First-principles data

## monoclinic Pd₂Pt₃B₂ (C2/m, no. 12)
r2SCAN meta-GGA results
imaginary part of the dielectric constant due to interband transitions at 3 eV: 11
imaginary part of the dielectric constant due to interband transitions at 5 eV: 6.8

## tetragonal Zr₃Tc₂Au (P4/mmm, no. 123)
r2SCAN meta-GGA results
imaginary part of the dielectric constant due to interband transitions at 0.5 eV: 44
imaginary part of the dielectric constant due to interband transitions at 0.75 eV: 26
imaginary part of the dielectric constant due to interband transitions at 1 eV: 21
imaginary part of the dielectric constant due to interband transitions at 1.25 eV: 21
imaginary part of the dielectric constant due to interband transitions at 1.5 eV: 25
imaginary part of the dielectric constant due to interband transitions at 2 eV: 22

## Ta2Nb3Mo4 (P-3m1)
r2SCAN meta-GGA results
imaginary part of the dielectric constant due to interband transitions at 3 eV: 21
imaginary part of the dielectric constant due to interband transitions at 5 eV: 20

## monoclinic CaY₂HfN₄ (P2/m, no. 10)
r2SCAN meta-GGA results
imaginary part of the dielectric constant due to interband transitions at 3 eV: 4.8
imaginary part of the dielectric constant due to interband transitions at 5 eV: 4.2

## tetragonal Ti₂CoCu (P4/mmm, no. 123)
r2SCAN meta-GGA results
imaginary part of the dielectric constant due to interband transitions at 3 eV: 18
imaginary part of the dielectric constant due to interband transitions at 5 eV: 8.8

## orthorhombic Ba₃In₄Sn₄ (Immm, no. 71)
r2SCAN meta-GGA results
imaginary part of the dielectric constant due to interband transitions at 0.5 eV: 50
imaginary part of the dielectric constant due to interband transitions at 0.75 eV: 36
imaginary part of the dielectric constant due to interband transitions at 1 eV: 32
imaginary part of the dielectric constant due to interband transitions at 1.25 eV: 32
imaginary part of the dielectric constant due to interband transitions at 1.5 eV: 27
imaginary part of the dielectric constant due to interband transitions at 2 eV: 21

## Sr2Pd3Bi2 (C2/m)
r2SCAN+rVV10 results
imaginary part of the dielectric constant due to interband transitions at 3 eV: 8.9
imaginary part of the dielectric constant due to interband transitions at 5 eV: 5.7

## orthorhombic LaYPtAu (Amm2, no. 38)
r2SCAN meta-GGA results
imaginary part of the dielectric constant due to interband transitions at 0.5 eV: 73
imaginary part of the dielectric constant due to interband transitions at 0.75 eV: 42
imaginary part of the dielectric constant due to interband transitions at 1 eV: 28
imaginary part of the dielectric constant due to interband transitions at 1.25 eV: 18
imaginary part of the dielectric constant due to interband transitions at 1.5 eV: 15
imaginary part of the dielectric constant due to interband transitions at 2 eV: 9.4

## monoclinic SrCa₃Au (P2₁/m, no. 11)
r2SCAN meta-GGA results
imaginary part of the dielectric constant due to interband transitions at 3 eV: 2.2
imaginary part of the dielectric constant due to interband transitions at 5 eV: 2.4

## hexagonal Zr₆CoSi₂ (P-62m, no. 189)
r2SCAN meta-GGA results
imaginary part of the dielectric constant due to interband transitions at 0.5 eV: 71
imaginary part of the dielectric constant due to interband transitions at 0.75 eV: 44
imaginary part of the dielectric constant due to interband transitions at 1 eV: 33
imaginary part of the dielectric constant due to interband transitions at 1.25 eV: 32
imaginary part of the dielectric constant due to interband transitions at 1.5 eV: 28
imaginary part of the dielectric constant due to interband transitions at 2 eV: 18

## rhombohedral PaSc₃Ru₃ (R3m, no. 160)
r2SCAN meta-GGA results
imaginary part of the dielectric constant due to interband transitions at 3 eV: 22
imaginary part of the dielectric constant due to interband transitions at 5 eV: 11

## tetragonal La₃AuIn₂ (P4/mmm, no. 123)
r2SCAN meta-GGA results
imaginary part of the dielectric constant due to interband transitions at 3 eV: 8.6
imaginary part of the dielectric constant due to interband transitions at 5 eV: 7.0

## SrAu3Ga4 (P4/mmm)
r2SCAN meta-GGA results
imaginary part of the dielectric constant due to interband transitions at 0.5 eV: 49
imaginary part of the dielectric constant due to interband transitions at 0.75 eV: 37
imaginary part of the dielectric constant due to interband transitions at 1 eV: 42
imaginary part of the dielectric constant due to interband transitions at 1.25 eV: 36
imaginary part of the dielectric constant due to interband transitions at 1.5 eV: 25
imaginary part of the dielectric constant due to interband transitions at 2 eV: 21

## YPt2Cu (P4/mmm)
r2SCAN meta-GGA results
imaginary part of the dielectric constant due to interband transitions at 3 eV: 14
imaginary part of the dielectric constant due to interband transitions at 5 eV: 8.4

## rhombohedral BaPdAu₂ (R-3m, no. 166)
r2SCAN meta-GGA results
imaginary part of the dielectric constant due to interband transitions at 3 eV: 6.4
imaginary part of the dielectric constant due to interband transitions at 5 eV: 4.6

## hexagonal Zr₂CoAl₃ (P6₃/mmc, no. 194)
r2SCAN meta-GGA results
imaginary part of the dielectric constant due to interband transitions at 0.5 eV: 43
imaginary part of the dielectric constant due to interband transitions at 0.75 eV: 53
imaginary part of the dielectric constant due to interband transitions at 1 eV: 42
imaginary part of the dielectric constant due to interband transitions at 1.25 eV: 32
imaginary part of the dielectric constant due to interband transitions at 1.5 eV: 22
imaginary part of the dielectric constant due to interband transitions at 2 eV: 22